With HSE06@PBE, we obtain for rhombohedral CaMgO₂ (R-3m) a calculated band gap of 6.18 eV.